DFT results

Zn<sub>4</sub>CdSe<sub>4</sub>Te in Imm2, (010) surface, film thickness 8.2 Å; EV93; electron affinity: 3.29 eV
orthorhombic SnMgN<sub>2</sub>, (100) surface, film thickness 14.8 Å; DFT-LDA; electron affinity: 4.42 eV
InGa5Se2S4 in Cm, sheet, 1 layer; HSE06+D3 (remark: doubtful); electron affinity: 3.63 eV
Zn<sub>3</sub>Hg<sub>2</sub>S<sub>4</sub>Se in Cm, (010) surface, film thickness 5.9 Å; HISS; electron affinity: 3.77 eV
NiScLaS<sub>3</sub> in P2<sub>1</sub>/m, (010) surface, film thickness 7.5 Å; r2SCAN meta-GGA; electron affinity: 3.55 eV
AlInPAs in Pmn2<sub>1</sub>, (100) surface, film thickness 4.1 Å; r2SCAN meta-GGA; electron affinity: 3.63 eV
AlGa<sub>3</sub>N<sub>4</sub> in R3m, (11-20) surface, film thickness 4.7 Å; HSE06 hybrid DFT; electron affinity: 3.62 eV
Hf<sub>3</sub>S<sub>4</sub>Se<sub>2</sub> in P31m, two-dimensional (2D) nanosheet, 4 ML; rVV10; electron affinity: 5.21 eV
AuInAs<sub>2</sub> in C2/m, (010) surface, film thickness 3.7 Å; HISS; electron affinity: 4.19 eV
CaRb<sub>2</sub>Cl<sub>2</sub>I<sub>2</sub> in I4/mmm, (100) surface, film thickness 5.3 Å; optB88-vdW; electron affinity: 1.43 eV
VSe<sub>2</sub>, I at the Se position (I<sub>Se</sub>) in a sheet, with 4.17% iodine; HISS (remark: doubtful); electron affinity: 5.47 eV
Mg3Se2Te in Cc, (010) surface, 6.5 Å film; DFT (PBEsol); electron affinity: 3.37 eV
TlAsTe<sub>2</sub> in R3m, (11-20) surface, film thickness 6.2 Å; HSE06 hybrid DFT; electron affinity: 3.94 eV
Ca3Al2O6 in I4/mmm, (101) surface, 3.6 Å film; DFT (PBEsol); electron affinity: 2.31 eV
CuSrSF in P4/nmm, (100) surface, film thickness 13.6 Å; SG4; electron affinity: 2.11 eV
Bi<sub>2</sub>SbGaTe<sub>6</sub>, two-dimensional (2D) nanosheet; HSE06 hybrid DFT; electron affinity: 4.77 eV
Zn<sub>4</sub>CdS<sub>2</sub>Se<sub>3</sub> in R3m, (11-20) surface, film thickness 7.9 Å; DFT (PBEsol); electron affinity: 3.92 eV
wolframite-type NbScO<sub>4</sub> in P2/c, (110) surface, film thickness 3.7 Å; HSE06 hybrid DFT; electron affinity: 3.03 eV
CuAsTe<sub>3</sub> in Cmc2<sub>1</sub>, (110) surface, film thickness 12.4 Å; HSE06 hybrid DFT; electron affinity: 4.17 eV
CdPb<sub>5</sub>S<sub>6</sub> in P-3m1, (10-10) surface, film thickness 10.7 Å; r2SCAN meta-GGA; electron affinity: 3.90 eV
SnCs<sub>2</sub>BrI<sub>3</sub> in Immm, (100) surface, film thickness 14.4 Å; rMS-RPBEl; electron affinity: 3.04 eV
GaAl3P2Sb2 in Cm, (010) surface, 8.2 Å film; TM; electron affinity: 4.18 eV
GaBAs2 in P3m1, (11-20) surface, 14.6 Å film; HSE06 hybrid DFT; electron affinity: 4.04 eV
HgCdBeTe<sub>3</sub> in Cm, (010) surface, film thickness 4.3 Å; HISS+SOC; electron affinity: 3.04 eV